Within GGA-PBEsol, In3PAsSb [P3m1] is found to have an elastic tensor component C44 of 21.32 GPa, a polycrystalline Poisson's ratio ν (Hill average) of 0.307, a hardness (Vickers, empirical estimate) of 3.515 GPa, a longitudinal sound velocity v_l (polycrystalline) of 3.936 km/s, a v_t (polycrystal) of 2.076 km/s and an elastic-constant Debye temperature T_D of 224.1 K.
TeSeO6 [R-3] (-1.2% strain applied along the [0001] axis) was studied in r²SCAN, where its static dielectric constant equals 16.7.